{"formula": "Li2HgBr4", "sg": "Pmn21", "xc": "r2SCAN+rVV10", "largest squared coupling factor of the longitudinal thickness mode [%]": 6.3, "maximum longitudinal piezoelectric strain coefficient [pC/N]": 20.1, "e33,max [C m⁻²]": 0.34, "largest transverse piezoelectric stress coefficient e31,f of a film clamped in plane [C m⁻²]": 0.38, "piezoelectric voltage coefficient g33 along the direction of its maximum [mV m/N]": 278.1, "largest ratio of the squared effective piezoelectric coefficient e31,f to the absolute permittivity [GPa]": 2.3}